Simulation summary

Crystal	Symmetry	Case	Theory	Remark	Surface energy [J/m²]
(112̄0)-oriented SrLaZn₂Si₂ surface	P3̄m1	10.5-Å-thick slab	PBEsol	-	1.3
(100)-oriented MoPtNi₂ surface	I4̄m2	5.4-Å-thick slab	r²SCAN	-	2.8
(010)-oriented TiTaNi₂Si₂ surface	Amm2	7.9-Å-thick slab	PBEsol	-	2.3
ZrCuGa	Pnma	(010) surface, 4.1 Å film	LDA	doubtful: it includes the strain energy of another functional's geometry	1.9
(100)-oriented EuCoGe₃ surface	I4mm	6.4-Å-thick slab	HSE06	doubtful: it includes the strain energy of another functional's geometry	0.8
(010)-oriented CuSbSe surface	Pnma	10.2-Å-thick slab	LDA	doubtful: it includes the strain energy of another functional's geometry	0.5
(110)-oriented CuSnSb surface	F4̄3m	11.4-Å-thick slab	WC	doubtful: it includes the strain energy of another functional's geometry	0.6
(110)-oriented FeCo₂ surface	C2/m	13.6-Å-thick slab	HSE06	doubtful: it includes the strain energy of another functional's geometry	2.5
(010)-oriented CdSbO₂Cl surface	P2₁/m	12.0-Å-thick slab	rev-vdW-DF2	doubtful: it includes the strain energy of another functional's geometry	0.6
(010)-oriented NiCu₅ surface	Amm2	5.0-Å-thick slab	MACE-MPA-0 (machine-learned potential)	-	1.6
(010)-oriented Y₄N₂Te₃ surface	C2/m	6.1-Å-thick slab	PET-MAD-S 1.6 (machine-learned potential)	-	0.9
(010)-oriented Na₂AuCoO₄ surface	Amm2	3.6-Å-thick slab	MACE-MPA-0 (machine-learned potential)	not the ground state	0.3
(010)-oriented KNaZnO₂ surface	C2/c	9.6-Å-thick slab	r²SCAN	-	0.8
(110)-oriented Sc₄Ru₃Si surface	P4/mmm	11.4-Å-thick slab	HSE06	doubtful: it includes the strain energy of another functional's geometry	1.9
(010)-oriented Rh₂Si surface	Pnma	7.8-Å-thick slab	PBEsol	-	2.4
CaRuRhAs2	I-4m2	(100) surface, 6.1 Å film	r²SCAN	-	1.4